## Tl3CO3F in P63/m
DD-RSH-CAM results
calculated band gap: 4.77 eV

## tetragonal Be2SSe in #115, uniaxially strained by -0.8% along [110]
PBEsol+D3(BJ) results
energy relative to the unstrained cell: 0.388 meV/atom
uniaxial stress, positive in tension: -0.877 GPa

## tetragonal CaMgIn in #129, at 4 gigapascals
MS-PBEl results
density of states within about 0.2 eV of the Fermi level: 0.393 states/eV per atom

## monoclinic Ga4AlInN4SbP in #8
optB86b-vdW results
remark: doubtful: it includes the strain energy of another functional's geometry
energy of mixing from Ga4Al2N4SbP and Ga4In2N4SbP in the Cm structure: 46.67 meV/atom

## tetragonal ZnGa2SiAs4 in #121, biaxially strained by -1% in the (100) plane
r²SCAN results
energy relative to the unstrained cell: 1.790 meV/atom
mean in-plane stress, positive in tension: -1.314 GPa

## monoclinic Ni4CuAgAl6 in #12
HSE results
density of states within about 0.4 eV of the Fermi level: 0.234 states/eV per atom
energy of mixing from Ni2CuAl3 and Ni2AgAl3 in the Cmmm structure: 7.480 meV/atom

## WSeTe in C2/m, -3% biaxial strain in the (100) plane
optPBE-vdW results
calculated band gap: 0.00 eV

## monoclinic Cu2HgGeS2Te2 in #5
PET-OMat-S (machine-learned potential) results
remark: without LO-TO splitting
highest zone-center phonon frequency: 311 cm-1